r2SCAN meta-GGA gives a Si dangling bond (backed by two Si and one Ge, a centre of the Pb family) with added H near the interface of SiO2/Si0.5Ge0.5(001) interface with the Si0.5Ge0.5 strained to Si (at a depth of 0.9 Å in the Si0.5Ge0.5 from interface 1) (remark: one site in one model; a lower structure may be missing; the same calculation in HSE06 missed its lab check) an E_bind(H) referenced to H interstitial 8.4 Å deep in Si0.5Ge0.5, EF at valence-band maximum of Si0.5Ge0.5, positive for binding of 2.58 eV, a binding energy (positive if bound) relative to interstitial H 8.4 Å into the Si0.5Ge0.5, Fermi level at mid-gap of Si0.5Ge0.5 of 2.34 eV and a H trapping energy relative to the H interstitial 8.4 Å into Si0.5Ge0.5 (positive = bound), EF = EC of Si0.5Ge0.5 of 1.92 eV.